SevenNet-0 (machine-learned potential) predicts that NbCu2 (I4/mmm) has a polycrystalline shear modulus in the Voigt-Reuss-Hill approximation of 27.01 GPa, a VRH Young's modulus of 75.14 GPa, a second-order elastic constant C11 of 130.1 GPa, a second-order elastic constant C12 of 121.5 GPa, a second-order elastic constant C13 of 93.06 GPa and a second-order elastic constant C33 of 155.4 GPa.